First-principles data

compound; space group; case; functional; remark; result
rhombohedral InSbGeTe4; R3m, rhombohedral; -; SCAN; doubtful: it includes the strain energy of another functional's geometry; enthalpy of formation -0.15 eV atom⁻¹
NbAu2; Cmcm; Cu substituting for Au, 1 in 24; r²SCAN; -; electronic DOS in a window of about ±0.4 eV centered on the Fermi energy 0.546 states/eV per atom
hexagonal strontium arsenide (Sr5As3); P63/mcm, hexagonal; Ge substituting for As, 1-in-12 replacement; r²SCAN; -; "lattice parameter a 9.045 angstrom; cell length c 7.272 angstrom; average distance from the impurity site to the 7 nearest atoms 3.251 angstrom; ΔV/V (per-atom volumes) 0.485 %"
ε-FeSi; -; Ir substituting for Si, x_Ir = 25%; HSE; doubtful: the moment doesn't fit the electron count, so bands are partly filled on this k-mesh; "calculated highest occupied to lowest unoccupied eigenvalue gap 0.000 eV; total spin magnetic moment of the cell 10.26 μB; maximum local spin moment 2.687 μB"
Cs2Pd2CoS4; Fmmm; neutral Cs vacancy, 36-atom cell, from the pure elements; HSE; doubtful: it includes the strain energy of another functional's geometry; formation enthalpy 2.22 eV
tetragonal Cs2HfBr4ClI; I4mm, tetragonal; -; GGA-PBEsol; -; "directionally averaged hole effective mass (harmonic mean) 0.791 m0; polycrystalline shear modulus in the Voigt-Reuss-Hill approximation 5.89 GPa; aggregate Young's modulus Y (VRH) 14.88 GPa; c11 18.77 GPa; c12 4.79 GPa; c13 7.76 GPa"
intermetallic MgZrAg; -; (110)-oriented film, about 12 Å thick, orientation given in the ordered crystal's axes, with copper in place of the outermost silver; r²SCAN; doubtful; E_vac − EF 3.91 eV
monoclinic Sn3Ge4Si5; Pm, monoclinic; neutral Si vacancy (site 5 of 5), 24-site supercell, all Δμ = 0 relative to the elemental phases; HSE; doubtful: it includes the strain energy of another functional's geometry; formation enthalpy 1.93 eV
2H delafossite AgAlO2; -; Ni substituting for Ag, 1-in-8 replacement; SCAN+rVV10; -; "total spin magnetic moment of the cell 1 μB; maximum local spin moment 0.815 μB"
NiAu5; -; (100) film, about 13 Å thick ({100} on the underlying tetragonal axes); r²SCAN; -; E_vac − EF 5.06 eV
tetragonal Tl2CuCl2Br2; I4/mmm, tetragonal; -; GGA-PBEsol; -; mean atomic volume 26.0 A^3/atom
(10-10)-oriented trigonal intermetallic NbFe3Ga2 surface; P-3m1, trigonal; film 10.7 angstroms in thickness; MACE-MPA-0 (machine-learned potential); -; surface energy σ 2.02 J/m2
tetragonal intermetallic CaNi2Ga2; I4/mmm, tetragonal; neutral Ca vacancy, periodic cell with 25 atoms; r²SCAN; -; "mean outward displacement of first-shell atoms from the defect site -0.028 angstrom; max. displacement of host atoms 0.100 angstrom"
(100)-oriented tetragonal intermetallic ScMnPt2 surface; I4/mmm, tetragonal; film 4.1 angstroms in thickness; TM; -; "electronic DOS in a window of about ±0.2 eV centered on the Fermi energy 0.543 states/eV per atom; spin polarisation of the electronic states near the Fermi level -17.56 %; maximum local spin moment 4.161 μB"
trigonal strontium niobium aluminum oxide (Sr3NbAl2O9); P-3m1, trigonal; -; GGA-PBEsol; -; "electronic DOS in a window of about ±0.4 eV centered on the Fermi energy 0.348 states/eV per atom; polycrystalline shear modulus in the Voigt-Reuss-Hill approximation 102.7 GPa; aggregate Young's modulus Y (VRH) 257.0 GPa; c11 311.9 GPa; c12 106.1 GPa; c13 97.61 GPa"
wolframite-type ScTaO4; P2/c, monoclinic; Re substituting for Ta, 1-in-4 replacement; r²SCAN; doubtful: differences from other cells or methods may come from unequal k-meshes, smearings or other settings; maximum local spin moment 1.028 μB